crystal	system	method	remark	result
a-In-Zn-O (cation ratio In:Zn = 1:2)	Zn atom (bonded to 4 O; 2.27 Å from the defect) at interstitial H (charge +1; as a hydroxyl; nearest metals Zn at 2.3 Å, Zn at 2.4 Å, Zn at 2.5 Å, In at 2.6 Å and Zn at 2.7 Å)	LAK on r2SCAN geometries	such values missed their lab check; a learned potential made the glass; includes a lasting rearrangement of the glass	⁶⁷Zn quadrupolar coupling constant C_Q 31.1 MHz
a-Ga-Zn-O (cation ratio Ga:Zn = 1:5)	Zn atom (with a share of the trapped electrons; neighbours O at 2.01, 2.07 and 2.16 Å; nearest metal Zn at 2.44 Å; 1.72 Å from the defect) at an O vacancy (charge 0; the missing O was bonded to 4 Zn; nearest metals Zn at 1.5 Å, Zn at 1.7 Å, Zn at 2.4 Å, Zn at 2.9 Å and Zn at 3.0 Å)	HSE06 on r2SCAN geometries	such values missed their lab check; a learned potential made the glass; includes a lasting rearrangement of the glass	⁶⁷Zn quadrupolar coupling constant C_Q 17.7 MHz; electric field gradient asymmetry parameter 0.87
non-crystalline In–Ga–Zn oxide with [In]:[Ga]:[Zn] = 2:1:1	Zn atom (bonded to 5 O; 3.78 Å from the defect) at an O vacancy (charge 0; the missing O was bonded to 2 In, 1 Ga and 1 Zn; nearest metals Ga at 2.2 Å, Zn at 2.2 Å, In at 2.3 Å, In at 2.6 Å and In at 3.0 Å)	LAK on r2SCAN geometries	such values missed their lab check; a learned potential made the glass; includes a lasting rearrangement of the glass; the sign means little, as η is near 1	⁶⁷Zn quadrupolar coupling constant C_Q -26.4 MHz
non-crystalline In–Ga–Zn oxide with [In]:[Ga]:[Zn] = 2:1:3	Zn atom (bonded to 4 O; 2.61 Å from the defect) (the lower in coupling of 2 such) at an O vacancy holding two H (charge +2; as one H on metal and a hydroxyl; the missing O was bonded to 3 In and 1 Zn; nearest metals In at 2.0 Å, Zn at 2.3 Å, In at 2.4 Å, In at 2.8 Å and Zn at 2.8 Å)	r2SCAN	such values missed their lab check; a learned potential made the glass	⁶⁷Zn quadrupolar coupling constant C_Q -10.3 MHz; electric field gradient asymmetry parameter 0.09
non-crystalline In–Ga–Zn oxide with [In]:[Ga]:[Zn] = 2:1:2	Zn atom (bonded to 4 O; 3.87 Å from the defect) at interstitial H (charge -1; as H on metal; nearest metals In at 1.8 Å, In at 2.0 Å, Zn at 2.4 Å, Zn at 2.7 Å and In at 3.2 Å)	r2SCAN	such values missed their lab check; a learned potential made the glass; usually not the lowest form at this charge	⁶⁷Zn quadrupolar coupling constant C_Q -21.0 MHz; electric field gradient asymmetry parameter 0.52
a-Ga-Zn-O (cation ratio Ga:Zn = 1:2)	Zn atom (bonded to 5 O; 4.00 Å from the defect) at interstitial H (charge -1; as H on metal; nearest metals Zn at 1.6 Å, Zn at 1.6 Å, Ga at 3.0 Å, Zn at 3.5 Å and Zn at 3.6 Å)	LAK on r2SCAN geometries	such values missed their lab check; a learned potential made the glass; usually not the lowest form at this charge; includes a lasting rearrangement of the glass	⁶⁷Zn quadrupolar coupling constant C_Q 18.7 MHz
a-Ga-Zn-O (cation ratio Ga:Zn = 1:1)	Zn atom (bonded to 4 O at 1.92 to 2.07 Å) (the lower in coupling of 2 such), melt-quench model no. 6, without defects	HSE06 on r2SCAN geometries	such values missed their lab check; a learned potential made the glass	⁶⁷Zn quadrupolar coupling constant C_Q -21.8 MHz
a-Ga-Zn-O (cation ratio Ga:Zn = 2:1)	Zn atom (bonded to 4 O; 3.29 Å from the defect) at interstitial H (charge -1; as a hydroxyl; nearest metals Zn at 2.2 Å, Zn at 2.5 Å, Ga at 2.5 Å, Ga at 2.7 Å and Ga at 2.7 Å)	HSE06 on r2SCAN geometries	such values missed their lab check; a learned potential made the glass; the structure isn't a minimum in HSE06; metals trap two of the electrons; includes a lasting rearrangement of the glass	⁶⁷Zn quadrupolar coupling constant C_Q 20.7 MHz